Relaxed structures from a DFT study of AlAs (F-43m); under a constant hydrostatic pressure of 4 GPa, in tension along [100]

They can include metastable forms, forms that only their symmetry keeps from distorting, and reference structures, such as a clean host or a free molecule. Many lattices were held, and may come from another functional.

The crystal (AlAs), relaxed in r2SCAN with its tensile strain held at 1% and its other strains free, under a hydrostatic pressure of 4 GPa:
{"group": "I-4m2", "cell": {"a": 3.936, "c": 5.642}, "sites": [["Al", "2a", 0, 0, 0], ["As", "2d", 0, 0.5, 0.75]]}

The crystal (AlAs), relaxed in r2SCAN with its tensile strain held at 2.5% and its other strains free, under a hydrostatic pressure of 4 GPa:
{"group": "I-4m2", "cell": {"a": 3.916, "c": 5.725}, "sites": [["Al", "2a", 0, 0, 0], ["As", "2d", 0, 0.5, 0.75]]}

The crystal (AlAs), relaxed in r2SCAN with its tensile strain held at 5% and its other strains free, under a hydrostatic pressure of 4 GPa:
{"group": "I-4m2", "cell": {"a": 3.884, "c": 5.865}, "sites": [["Al", "2a", 0, 0, 0], ["As", "2d", 0, 0.5, 0.75]]}

The crystal (AlAs), relaxed in r2SCAN with its tensile strain held at 7.5% and its other strains free, under a hydrostatic pressure of 4 GPa:
{"group": "I-4m2", "cell": {"a": 3.856, "c": 6.005}, "sites": [["Al", "2a", 0, 0, 0], ["As", "2d", 0, 0.5, 0.75]]}

The crystal (AlAs), relaxed in r2SCAN with its tensile strain held at 10% and its other strains free, under a hydrostatic pressure of 4 GPa:
{"group": "I-4m2", "cell": {"a": 3.829, "c": 6.144}, "sites": [["Al", "2a", 0, 0, 0], ["As", "2d", 0, 0.5, 0.75]]}

The crystal (AlAs), relaxed in r2SCAN with its tensile strain held at 12.5% and its other strains free, under a hydrostatic pressure of 4 GPa:
{"group": "I-4m2", "cell": {"a": 3.806, "c": 6.284}, "sites": [["Al", "2a", 0, 0, 0], ["As", "2d", 0, 0.5, 0.75]]}

The crystal (AlAs), relaxed in r2SCAN with its tensile strain held at 15% and its other strains free, under a hydrostatic pressure of 4 GPa:
{"group": "I-4m2", "cell": {"a": 3.785, "c": 6.424}, "sites": [["Al", "2a", 0, 0, 0], ["As", "2d", 0, 0.5, 0.75]]}

The crystal (AlAs), relaxed in r2SCAN with its tensile strain held at 17.5% and its other strains free, under a hydrostatic pressure of 4 GPa:
{"group": "I-4m2", "cell": {"a": 3.767, "c": 6.563}, "sites": [["Al", "2a", 0, 0, 0], ["As", "2d", 0, 0.5, 0.75]]}

The crystal (AlAs), relaxed in r2SCAN with its tensile strain held at 20% and its other strains free, under a hydrostatic pressure of 4 GPa:
{"group": "I-4m2", "cell": {"a": 3.751, "c": 6.703}, "sites": [["Al", "2a", 0, 0, 0], ["As", "2d", 0, 0.5, 0.75]]}

The crystal (AlAs), relaxed in r2SCAN with its tensile strain held at 22.5% and its other strains free, under a hydrostatic pressure of 4 GPa:
{"group": "I-4m2", "cell": {"a": 3.738, "c": 6.843}, "sites": [["Al", "2a", 0, 0, 0], ["As", "2d", 0, 0.5, 0.75]]}

The crystal (AlAs), relaxed in r2SCAN with its tensile strain held at 25% and its other strains free, under a hydrostatic pressure of 4 GPa:
{"group": "I-4m2", "cell": {"a": 3.727, "c": 6.982}, "sites": [["Al", "2a", 0, 0, 0], ["As", "2d", 0, 0.5, 0.75]]}

The crystal (AlAs), relaxed in r2SCAN with its tensile strain held at 27.5% and its other strains free, under a hydrostatic pressure of 4 GPa:
{"group": "I-4m2", "cell": {"a": 3.716, "c": 7.122}, "sites": [["Al", "2a", 0, 0, 0], ["As", "2d", 0, 0.5, 0.75]]}

The crystal (AlAs), relaxed in r2SCAN with its tensile strain held at 30% and its other strains free, under a hydrostatic pressure of 4 GPa:
{"group": "I-4m2", "cell": {"a": 3.701, "c": 7.261}, "sites": [["Al", "2a", 0, 0, 0], ["As", "2d", 0, 0.5, 0.75]]}

The crystal (AlAs), relaxed in r2SCAN with its tensile strain held at 35% and its other strains free, under a hydrostatic pressure of 4 GPa:
{"group": "I-4m2", "cell": {"a": 3.629, "c": 7.541}, "sites": [["Al", "2a", 0, 0, 0], ["As", "2d", 0, 0.5, 0.75]]}

The crystal (AlAs), relaxed in r2SCAN with its tensile strain held at 32.5% and its other strains free, under a hydrostatic pressure of 4 GPa:
{"group": "I-4m2", "cell": {"a": 3.67, "c": 7.401}, "sites": [["Al", "2a", 0, 0, 0], ["As", "2d", 0, 0.5, 0.75]]}

The crystal (AlAs), relaxed in PBEsol with its tensile strain held at 1% and its other strains free, under a hydrostatic pressure of 4 GPa:
{"group": "I-4m2", "cell": {"a": 3.932, "c": 5.638}, "sites": [["Al", "2a", 0, 0, 0], ["As", "2d", 0, 0.5, 0.75]]}

The crystal (AlAs), relaxed in PBEsol with its tensile strain held at 2.5% and its other strains free, under a hydrostatic pressure of 4 GPa:
{"group": "I-4m2", "cell": {"a": 3.911, "c": 5.721}, "sites": [["Al", "2a", 0, 0, 0], ["As", "2d", 0, 0.5, 0.75]]}

The crystal (AlAs), relaxed in PBEsol with its tensile strain held at 5% and its other strains free, under a hydrostatic pressure of 4 GPa:
{"group": "I-4m2", "cell": {"a": 3.878, "c": 5.861}, "sites": [["Al", "2a", 0, 0, 0], ["As", "2d", 0, 0.5, 0.75]]}

The crystal (AlAs), relaxed in PBEsol with its tensile strain held at 7.5% and its other strains free, under a hydrostatic pressure of 4 GPa:
{"group": "I-4m2", "cell": {"a": 3.848, "c": 6.0}, "sites": [["Al", "2a", 0, 0, 0], ["As", "2d", 0, 0.5, 0.75]]}

The crystal (AlAs), relaxed in PBEsol with its tensile strain held at 10% and its other strains free, under a hydrostatic pressure of 4 GPa:
{"group": "I-4m2", "cell": {"a": 3.821, "c": 6.14}, "sites": [["Al", "2a", 0, 0, 0], ["As", "2d", 0, 0.5, 0.75]]}

The crystal (AlAs), relaxed in PBEsol with its tensile strain held at 12.5% and its other strains free, under a hydrostatic pressure of 4 GPa:
{"group": "I-4m2", "cell": {"a": 3.795, "c": 6.279}, "sites": [["Al", "2a", 0, 0, 0], ["As", "2d", 0, 0.5, 0.75]]}

The crystal (AlAs), relaxed in PBEsol with its tensile strain held at 15% and its other strains free, under a hydrostatic pressure of 4 GPa:
{"group": "I-4m2", "cell": {"a": 3.773, "c": 6.419}, "sites": [["Al", "2a", 0, 0, 0], ["As", "2d", 0, 0.5, 0.75]]}

The crystal (AlAs), relaxed in PBEsol with its tensile strain held at 17.5% and its other strains free, under a hydrostatic pressure of 4 GPa:
{"group": "I-4m2", "cell": {"a": 3.752, "c": 6.559}, "sites": [["Al", "2a", 0, 0, 0], ["As", "2d", 0, 0.5, 0.75]]}

The crystal (AlAs), relaxed in PBEsol with its tensile strain held at 20% and its other strains free, under a hydrostatic pressure of 4 GPa:
{"group": "I-4m2", "cell": {"a": 3.735, "c": 6.698}, "sites": [["Al", "2a", 0, 0, 0], ["As", "2d", 0, 0.5, 0.75]]}

The crystal (AlAs), relaxed in PBEsol with its tensile strain held at 22.5% and its other strains free, under a hydrostatic pressure of 4 GPa:
{"group": "I-4m2", "cell": {"a": 3.72, "c": 6.838}, "sites": [["Al", "2a", 0, 0, 0], ["As", "2d", 0, 0.5, 0.75]]}

The crystal (AlAs), relaxed in PBEsol with its tensile strain held at 25% and its other strains free, under a hydrostatic pressure of 4 GPa:
{"group": "I-4m2", "cell": {"a": 3.701, "c": 6.977}, "sites": [["Al", "2a", 0, 0, 0], ["As", "2d", 0, 0.5, 0.75]]}

The crystal (AlAs), relaxed in PBEsol with its tensile strain held at 27.5% and its other strains free, under a hydrostatic pressure of 4 GPa:
{"group": "I-4m2", "cell": {"a": 3.671, "c": 7.117}, "sites": [["Al", "2a", 0, 0, 0], ["As", "2d", 0, 0.5, 0.75]]}

The crystal (AlAs), relaxed in PBEsol with its tensile strain held at 30% and its other strains free, under a hydrostatic pressure of 4 GPa:
{"group": "I-4m2", "cell": {"a": 3.641, "c": 7.256}, "sites": [["Al", "2a", 0, 0, 0], ["As", "2d", 0, 0.5, 0.75]]}

The crystal (AlAs), relaxed in PBEsol with its tensile strain held at 32.5% and its other strains free, under a hydrostatic pressure of 4 GPa:
{"group": "I-4m2", "cell": {"a": 3.578, "c": 7.396}, "sites": [["Al", "2a", 0, 0, 0], ["As", "2d", 0, 0.5, 0.75]]}

The crystal (AlAs), relaxed in PBEsol with its tensile strain held at 31.25% and its other strains free, under a hydrostatic pressure of 4 GPa:
{"group": "I-4m2", "cell": {"a": 3.608, "c": 7.326}, "sites": [["Al", "2a", 0, 0, 0], ["As", "2d", 0, 0.5, 0.75]]}

The crystal (AlAs), relaxed in PBEsol with its tensile strain held at 29.04% and its other strains free, under a hydrostatic pressure of 4 GPa:
{"group": "I-4m2", "cell": {"a": 3.652, "c": 7.203}, "sites": [["Al", "2a", 0, 0, 0], ["As", "2d", 0, 0.5, 0.75]]}

The crystal (AlAs), relaxed in RPBE with its tensile strain held at 1% and its other strains free, under a hydrostatic pressure of 4 GPa:
{"group": "I-4m2", "cell": {"a": 3.99, "c": 5.719}, "sites": [["Al", "2a", 0, 0, 0], ["As", "2d", 0, 0.5, 0.75]]}

The crystal (AlAs), relaxed in RPBE with its tensile strain held at 2.5% and its other strains free, under a hydrostatic pressure of 4 GPa:
{"group": "I-4m2", "cell": {"a": 3.97, "c": 5.804}, "sites": [["Al", "2a", 0, 0, 0], ["As", "2d", 0, 0.5, 0.75]]}

The crystal (AlAs), relaxed in RPBE with its tensile strain held at 5% and its other strains free, under a hydrostatic pressure of 4 GPa:
{"group": "I-4m2", "cell": {"a": 3.939, "c": 5.945}, "sites": [["Al", "2a", 0, 0, 0], ["As", "2d", 0, 0.5, 0.75]]}

The crystal (AlAs), relaxed in RPBE with its tensile strain held at 7.5% and its other strains free, under a hydrostatic pressure of 4 GPa:
{"group": "I-4m2", "cell": {"a": 3.91, "c": 6.087}, "sites": [["Al", "2a", 0, 0, 0], ["As", "2d", 0, 0.5, 0.75]]}

The crystal (AlAs), relaxed in RPBE with its tensile strain held at 10% and its other strains free, under a hydrostatic pressure of 4 GPa:
{"group": "I-4m2", "cell": {"a": 3.883, "c": 6.229}, "sites": [["Al", "2a", 0, 0, 0], ["As", "2d", 0, 0.5, 0.75]]}

The crystal (AlAs), relaxed in RPBE with its tensile strain held at 12.5% and its other strains free, under a hydrostatic pressure of 4 GPa:
{"group": "I-4m2", "cell": {"a": 3.86, "c": 6.37}, "sites": [["Al", "2a", 0, 0, 0], ["As", "2d", 0, 0.5, 0.75]]}

The crystal (AlAs), relaxed in RPBE with its tensile strain held at 15% and its other strains free, under a hydrostatic pressure of 4 GPa:
{"group": "I-4m2", "cell": {"a": 3.839, "c": 6.512}, "sites": [["Al", "2a", 0, 0, 0], ["As", "2d", 0, 0.5, 0.75]]}

The crystal (AlAs), relaxed in RPBE with its tensile strain held at 17.5% and its other strains free, under a hydrostatic pressure of 4 GPa:
{"group": "I-4m2", "cell": {"a": 3.821, "c": 6.653}, "sites": [["Al", "2a", 0, 0, 0], ["As", "2d", 0, 0.5, 0.75]]}

The crystal (AlAs), relaxed in RPBE with its tensile strain held at 20% and its other strains free, under a hydrostatic pressure of 4 GPa:
{"group": "I-4m2", "cell": {"a": 3.805, "c": 6.795}, "sites": [["Al", "2a", 0, 0, 0], ["As", "2d", 0, 0.5, 0.75]]}

The crystal (AlAs), relaxed in RPBE with its tensile strain held at 22.5% and its other strains free, under a hydrostatic pressure of 4 GPa:
{"group": "I-4m2", "cell": {"a": 3.791, "c": 6.936}, "sites": [["Al", "2a", 0, 0, 0], ["As", "2d", 0, 0.5, 0.75]]}

The crystal (AlAs), relaxed in RPBE with its tensile strain held at 25% and its other strains free, under a hydrostatic pressure of 4 GPa:
{"group": "I-4m2", "cell": {"a": 3.778, "c": 7.078}, "sites": [["Al", "2a", 0, 0, 0], ["As", "2d", 0, 0.5, 0.75]]}

The crystal (AlAs), relaxed in RPBE with its tensile strain held at 27.5% and its other strains free, under a hydrostatic pressure of 4 GPa:
{"group": "I-4m2", "cell": {"a": 3.761, "c": 7.22}, "sites": [["Al", "2a", 0, 0, 0], ["As", "2d", 0, 0.5, 0.75]]}

The crystal (AlAs), relaxed in RPBE with its tensile strain held at 32.5% and its other strains free, under a hydrostatic pressure of 4 GPa:
{"group": "I-4m2", "cell": {"a": 3.693, "c": 7.503}, "sites": [["Al", "2a", 0, 0, 0], ["As", "2d", 0, 0.5, 0.75]]}

The crystal (AlAs), relaxed in RPBE with its tensile strain held at 35% and its other strains free, under a hydrostatic pressure of 4 GPa:
{"group": "I-4m2", "cell": {"a": 3.609, "c": 7.644}, "sites": [["Al", "2a", 0, 0, 0], ["As", "2d", 0, 0.5, 0.75]]}

The crystal (AlAs), relaxed in RPBE with its tensile strain held at 30% and its other strains free, under a hydrostatic pressure of 4 GPa:
{"group": "I-4m2", "cell": {"a": 3.73, "c": 7.361}, "sites": [["Al", "2a", 0, 0, 0], ["As", "2d", 0, 0.5, 0.75]]}
